Simulation summary

Within DFT (r2SCAN), Sr2Zn3Si (space group Fmmm) is found to have a magnetic moment of 0.00 μB/atom.
Mg3IrO6 (space group R-3) was studied in DFT (r2SCAN), where its magnetic moment equals 0.00 μB/atom.
Within DFT (r2SCAN), NaCl (space group P63/mmc) is found to have a magnetic moment of 0.00 μB/atom.
Within DFT (r2SCAN), GaAsO4 (space group C2221) is found to have a magnetic moment of 0.00 μB/atom.
Within r2SCAN+rVV10, CuNbF6 (space group P4_2/mcm) is found to have a magnetic moment of 0.00 μB/atom.
Hf3Te2 (space group I4/mmm) was studied in r2SCAN+rVV10, where its magnetic moment equals 0.00 μB/atom.
Within DFT (r2SCAN), MnNiRhIn (space group F-43m) is found to have a magnetic moment of 1.26 μB/atom.
K2HgSe2 (space group I4/mmm) was studied in DFT (r2SCAN), where its magnetic moment equals 0.00 μB/atom.
Within DFT (r2SCAN), MnFeGa2 (space group Pmmm) is found to have a magnetic moment of 0.00 μB/atom.
Within DFT (r2SCAN), B4C (tetraboron carbide) (space group Cm) is found to have a magnetic moment of 0.00 μB/atom.
LiScO2 (lithium scandium oxide) (space group P6_3/mmc) was studied in DFT (r2SCAN), where its magnetic moment equals 0.00 μB/atom.
CdBeS2 (space group I-42d) was studied in r2SCAN+rVV10, where its magnetic moment equals 0.00 μB/atom.